compound, space group, system, functional, remark, result
zinc-blende GaAs, F-43m, "Te on As's site next to interstitial H, in its lowest form at each charge", DFT (r2SCAN), -, lowest principal value of the elastic dipole (positive if it expands the crystal) (charge 0) 6.9 eV; middle principal value of the elastic dipole (positive if it expands the crystal) (charge 0) 6.9 eV; highest principal value of the elastic dipole (positive if it expands the crystal) (charge 0) 7.5 eV
encounter complex in the gas-phase protolytic reaction of W(NH2)Cl5 with NH3 yielding W(NH2)2Cl4 and HCl, -, in the singlet electronic state, ωB97X-D3(BJ), -, W-Cl distance (bond that the reaction breaks) 2.43 Å; W-Cl Mayer bond order (bond that the reaction breaks) 0.91; H-N distance (bond that the reaction breaks) 1.02 Å; H-N Mayer bond order (bond that the reaction breaks) 0.93; W-N distance (bond that the reaction forms) 2.28 Å; W-N Mayer bond order (bond that the reaction forms) 0.55
4H-SiC, P63mc, "N on C's site next to Si on C's site, 4H polytype, charge 0, spin 1/2, on the hexagonal site of C and the quasi-cubic site of C, about Cs symmetry, nucleus: Si with 2 C at 1.87 Å, 1 N at 1.91 Å and 1 Si at 2.17 Å, with the most spin", hybrid DFT (HSE06), this charge is never the stable one; the isotropic part lacks core polarization, isotropic ²⁹Si hyperfine coupling a -110 MHz; axial ²⁹Si hyperfine coupling b (A∥ = a + 2b) -16.1 MHz
the reaction Al(C2H5)3Cl* + TiCpCl2* → Ti(C2H5)CpCl2* + Al(C2H5)2Cl* on Al-terminated Al3Ti(110), -, -, harmonic transition-state theory on optB88-vdW//rev-vdW-DF2, "the same calculation in rev-vdW-DF2 missed its lab check on barriers; only an estimate, as no saddle converged", "log10 of the forward rate constant in s⁻¹ (200 °C, per site at unit coverages) -5.1; log10 of the forward rate constant in s⁻¹ (300 °C, per site at unit coverages) -2.1; log10 of the forward rate constant in s⁻¹ (400 °C, per site at unit coverages) 0.0"
alpha-aluminum oxide, "R-3c, No. 167", "vanadium substituting for aluminum, spin-polarized, total moment 1 μB at charge state +1 and 2 μB at charge state 0", DD-r2SCAN, such values missed their lab check, emission width at 0 K (electron capture at charge +1) 0.83 eV; emission width at 0 K (hole capture at charge 0) 0.75 eV
monoclinic hafnia, "P2_1/c, No. 14", "yttrium-tungsten pair (Y_Hf–W_Hf), most favourable atomic arrangement for each defect charge", hybrid DFT (HSE06), the supercell may bias an open shell's anisotropy; not checked against measurements, "slope of the formation energy with tensile biaxial strain in the (001) plane (charge -1, Fermi level at the valence band top) -110 meV/%; slope of the formation energy with tensile strain under uniaxial stress along [100] (charge -1, Fermi level at the valence band top) -70 meV/%"
a-SiO2 (4.1 OH/nm²), -, "etch step (*O)2SiF2 + HCl(g) + NH3(g) → (*O)SiClF2 + *OH + NH3(g) (HCl breaking the Si-O back bond, with NH3 as the proton's relay; once the site has reacted with 1 HF), at the Si atom initially bonded to two F (1.57, 1.58 Å) and two O (1.60, 1.61 Å), 1.61 Å bond cleaved, 1.45 nm² surface cell", HSE06-D3(BJ)//r2SCAN+rVV10 with a CCSD(T) cluster correction, "not checked against measurements; one patch of a glass that a learned potential made; one site of one small amorphous model; the surface is metastable, as it has a lower form", reaction energy (from the separated reactants to the separated products) 0.03 eV
bare InP(110), -, "reaction Zn(C2H5)2(g) → ZnC2H5* + C2H5* (dissociative adsorption; ZnC2H5 goes to the P atom and C2H5 to the In atom) at two top atoms that face each other across a trough (bare In and bare P), simulation cell of area 1.47 nm²", rev-vdW-DF2//r2SCAN+rVV10, r2SCAN+rVV10 missed its lab check on barriers, activation barrier (from the adsorbed state) 0.16 eV; transition-state energy (relative to the separated reactants) -0.69 eV; reverse barrier 0.22 eV; overall barrier (largest rise from any state to a later one) 0.16 eV
Cl on O's site in amorphous InGaZnO4, -, "charge +1, as a chloride ion, with Cl bonded to Ga at 2.35 Å, Zn at 2.47 Å, In at 2.63 Å", DFT (r2SCAN), a learned potential made the glass, "highest harmonic wavenumber of the defect's atoms, with the host held 272 cm-1; Bader charge of that Cl -0.67 e"
layered hexagonal (held flat) AlN with Si on 8.33% of the cation sites and C on 8.33% of the anion sites, -, "stress-free, one quasi-random Al44Si4C4N44 cell", r2SCAN+rVV10, not checked against measurements, lattice constant a 3.277 Å; lattice constant c 4.182 Å
cluster of 6 indium atoms on the tungsten (110) surface with half a monolayer of oxygen ordered (2×1) in threefold hollow sites, -, "most stable structure located, not reacted with the substrate", r2SCAN+rVV10, "this method missed its lab check; a larger cell may hold a lower, longer shape; the flat form isn't level", binding energy per atom against isolated adatoms (positive if bound) 0.04 eV; energy to detach one atom as an isolated adatom 0.09 eV; binding energy per atom against free atoms (positive if bound) 2.79 eV; energy to split into adsorbed clusters of 4 and 2 atoms -0.14 eV; energy to split into adsorbed clusters of 3 and 3 atoms -0.31 eV
Co (cobalt), "Fm-3m, No. 225", "step edge parallel to [010] between (100) terraces, no reconstruction, monolayer-high, from the (401) vicinal surface with 6.9 Å wide terraces", DFT-PBEsol, such dipoles came out smaller than the few measured ones, step dipole moment per period (positive if it lowers the work function) 0.181 D
Mo solute at the Σ = 27 (115)[1-10] symmetrical tilt boundary in face-centred cubic Cu, -, "solute in place of Cu, solute density per area 1.0 nm⁻²", r2SCAN + Landauer transport, this method missed its lab check on pure metals' clean boundaries; may depend on the cell's size; what a magnetic solute adds depends strongly on the functional; the functionals differ on the solute's moment; may not be converged; the boundary changed form in its last relaxation, specific resistance added to the clean boundary's 0.244 fΩ m²; specific resistance 0.365 fΩ m²; mean electron reflection probability 29.2 %; Landauer conductance per area 0.7997 ×10¹⁵ S/m²
single substitutional Co impurity in the surface plane of Ru(10-10), -, -, rev-vdW-DF2, -, height of Co above the clean surface's top atoms -0.11 Å; displacement of Co from the lattice site 0.11 Å; distance from Co to the nearest Ru 2.53 Å; Bader charge of Co 0.09 e; largest displacement of a host atom 0.03 Å
TaN (tantalum mononitride), "P-6m2, No. 187", "vacancy-mediated migration of cadmium, on the N sublattice, in a pair with one N vacancy", DFT (r2SCAN), a structure wasn't relaxed in its final electronic state, Bader charge of Cd (at the transition state) -0.52 e; magnetic moment of Cd (at the transition state) 0.03 μB; relaxation volume (at the transition state) 20.5 Å³; shortest Cd-N distance (at the transition state) 2.08 Å; shortest Cd-Ta distance (at the transition state) 2.37 Å
bilayer of α-In2Se3-type Ga2Te3 (fourfold side up) on α-In2Se3-type Ga2Te3 (fourfold side down) in AbBcA BcAaB stacking, -, "stacking written from the bottom layer up, anion sites capitalized", r2SCAN+rVV10, "not checked against measurements; a layer's own planes slip at some shifts, so it may keep its form only by symmetry", interlayer spacing between the facing atomic planes 3.296 Å; interlayer shear mode of rigid layers 12.5 cm-1; interlayer breathing mode of rigid layers 18.4 cm-1
Ni at the coincidence interface of Rh(111) with bcc Ta(110), -, "one solute atom per 0.75 nm², matched at 6:5 surface cells, rotated by 19.5°, Ta strained by -0.4% and -2.4%", DFT (r2SCAN), "this method missed its lab check; an idealized interface, with no sites tried inside the Ta; the host has moments that may be an artifact; the conductor would break within itself first", Rice-Wang change in the work of separation per solute atom (negative if embrittling) (solute on the Ta fracture surface) -0.27 eV; change in the work of separation per area (solute on the Ta fracture surface) -0.06 J/m²
diamond-cubic germanium, "Fd-3m, No. 227", "arsenic–vacancy pair (V_Ge–As_Ge), spin-polarized, total moment 0 μB at charge state -1 and 1 μB at charge state -2", HISS, the spin is unsure; such values missed their lab check, emission width at 0 K (electron capture at charge -1) 0.09 eV; emission width at 0 K (hole capture at charge -2) 0.06 eV
amorphous In-Ga mixed oxide with a molar In-to-Ga ratio of 1:1, -, "O atom (bonded to 2 In and 1 Ga; 2.97 Å from the defect) (the lower in shift of 2 such) at an O vacancy (charge +2; the missing O was bonded to 1 In and 2 Ga; nearest metals Ga at 1.7 Å, Ga at 1.8 Å, In at 2.1 Å, Ga at 2.9 Å and Ga at 3.2 Å)", DFT (r2SCAN), "not checked against measurements; a learned potential made the glass; includes a lasting rearrangement of the glass; without the cell's charged background, about 0.2 eV higher per unit of positive charge; with the core hole its sign may differ", initial-state O 1s binding-energy shift (relative to its element's mean in the defect-free film) -0.39 eV; initial-state O 1s binding-energy shift (relative to the same atom without the defect) 0.05 eV
"aqueous conversion of [Hf(C3H6NO3)(OH)3(H2O)] (distorted octahedral, singlet, ligand bound by 1 alcohol O and 1 carboxyl O, protonated at amine N) to [Hf(C3H5NO3)(OH)2(H2O)2] (capped octahedral, singlet, ligand bound by 1 alcohol O, 1 amine N and 1 carboxyl O)", -, "balanced by liquid water; ligand, in any protonation state: L-serinate", r2SCAN-D4/SMD//B3LYP-D4 with no outer waters, not checked against measurements, standard Gibbs energy change at 25 °C -3.6 kJ/mol
wurtzite aluminum nitride, "P6_3mc, No. 186", "aluminum interstitial, total magnetic moment 1 μB for q = 0 and 0 μB for q = -1, metastable configuration at q = 0", DFT (r2SCAN), "such barriers missed their lab check, and real ones can be far lower", classical capture barrier from the configuration-coordinate curves (electron capture at charge 0) 0.09 eV; Marcus capture barrier (electron capture at charge 0) 0.06 eV
zinc blende Al0.75Sc0.25N with Ca on 2.08% of the cation sites and O on 2.08% of the anion sites, -, "stress-free, one quasi-random Al35Sc12CaN47O cell", HSE06 on r2SCAN+rVV10 geometries, not checked against measurements, energy relative to the wurtzite phase 113.1 meV per formula unit
"HNMe2 adsorbed on fluorinated monoclinic ZrO2(001), with 7.5 bridging F per nm²", -, "coverage 0.93 per nm², intact", r2SCAN+rVV10, not checked against measurements, adsorption energy (negative if bound) -1.69 eV
V_S–F complex near the a-Al2O3/1L-MoS2 interface, -, "z = 1.5 Å into the MoS2 monolayer, with z = 0 at interface 1", r2SCAN+rVV10, one site in one model; the same calculation in HSE06 missed its lab check, transition level above valence band of monolayer MoS2 (+1/0) 1.11 eV; transition level above valence band of monolayer MoS2 (0/-1) 1.72 eV
BiSbTe3, "P2/m, No. 10", "lithium substituting for bismuth, atomically ordered alloy", hybrid DFT (HSE06), a further charge may be stable; this method missed its lab check, highest stable charge 0.00 e; lowest stable charge -2 e
molybdenum impurity at the CSL Σ9 (114)[1-10] symmetric tilt boundary in fcc iridium, -, "most compressed Ir substitutional site, solute coverage 1/1.25 nm⁻²", DFT (r2SCAN), this method missed its lab check, segregation energy from a substitutional site in bulk Ir (negative if bound) 0.18 eV
amorphous-phase Ru72Al18N10, -, "melt-quench model, fixed atomic positions", PBEsol + Kubo-Greenwood, the same calculation in r2SCAN missed its lab check on glasses; a learned potential made the glass, residual resistivity 132 μΩ cm
amorphous Ga-Zn oxide (Ga:Zn = 1:5), -, "O atom (bonded to 4 Zn; 3.17 Å from the defect) at an O vacancy (charge +2; the missing O was bonded to 4 Zn; nearest metals Zn at 2.3 Å, Zn at 2.4 Å, Zn at 2.6 Å, Zn at 3.3 Å and Zn at 3.4 Å)", DFT (r2SCAN), "such values missed their lab check; a learned potential made the glass; the sign means little, as η is near 1", quadrupole coupling C_Q of ¹⁷O 3.06 MHz; field-gradient asymmetry η 0.94
heavily Hg-doped GaN (P6₃mc) at a doping level of 6.1×10²⁰ cm⁻³ (1.39% of Ga replaced), -, "periodic dopants in the neutral charge state, lattice vectors of the r2SCAN-relaxed undoped host, spin-orbit effects omitted", DFT (r2SCAN), not checked against measurements; its carriers are neither clearly free nor bound; the valence band edge is ill-defined, shift on doping of the lowest level into which the valence band edge splits (minority spin) -0.098 eV; spectral weight of the lowest level into which the valence band edge splits (minority spin) 53 %; shift on doping of the second-lowest level into which the valence band edge splits (minority spin) 0.232 eV; spectral weight of the second-lowest level into which the valence band edge splits (minority spin) 41 %
single In adatom at a type-A step edge (square microfacet) of Re(0001), -, -, transition-state theory on r2SCAN+rVV10, this method missed its lab check on barriers, rate per path of hopping along the step's foot (25 °C) 5.2e+06 s⁻¹; rate per path of hopping along the step's foot (100 °C) 7.2e+07 s⁻¹; rate per path of hopping along the step's foot (250 °C) 1.4e+09 s⁻¹; rate per path of hopping along the step's foot (400 °C) 7.5e+09 s⁻¹
the reaction SiH2I2* → SiHI2* + H* on Si-terminated CoSi2(111) precovered with 1.3 iPr-amd per nm², -, "1.49 nm² cell, iPr-amd: N,N'-diisopropylacetamidinate", harmonic transition-state theory on optB88-vdW//rev-vdW-DF2, "the same calculation in rev-vdW-DF2 missed its lab check on clean surfaces' barriers; the barrier may be too low, as DFT didn't follow the whole path", "log10 of the forward rate constant in s⁻¹ (200 °C) 7.2; log10 of the forward rate constant in s⁻¹ (300 °C) 8.2; log10 of the forward rate constant in s⁻¹ (400 °C) 8.9; log10 of the backward rate constant in s⁻¹ (300 °C, per site at unit coverages) 1.4; log10 of the reaction probability per collision from the gas (300 °C, if the layer doesn't block it) -2.7"
amorphous In-Zn oxide (In:Zn = 1:2), -, "O atom (neighbours Zn at 1.95 Å (which has 4 O), In at 2.06 Å (5 O), In at 2.13 Å (4 O); 2.65 Å from the defect) at an O vacancy holding two H (charge 0; as two H on metals; the missing O was bonded to 2 In and 2 Zn; nearest metals Zn at 1.9 Å, In at 2.4 Å, Zn at 2.6 Å, In at 2.8 Å and Zn at 3.0 Å)", HSE06 ΔSCF on r2SCAN geometries, not checked against measurements; a learned potential made the glass, core-level O 1s binding-energy shift (relative to its element's mean in the defect-free film) -0.67 eV